First-principles data

Compound, Symmetry, Functional, Remark, Result
Cr3N, P6322, r2SCAN+rVV10, -, DOS within ~0.2 eV of EF 0.880 states/eV per atom
Y2Co2RhSn, "C2/m, no. 12", DFT (r2SCAN), doubtful: it relaxed to a cell whose proportions differ from the given one's by over 8%, DOS within ~0.2 eV of EF 0.664 states/eV per atom; electron spin polarization in an energy window around EF -27.82 %; isotropic shear modulus μ (Hill approximation) 44.64 GPa; Young's modulus E in the Hill approximation 117.3 GPa; largest local magnetic moment (spin contribution) 1.778 μB; Poisson's ratio νH in the Hill approximation 0.314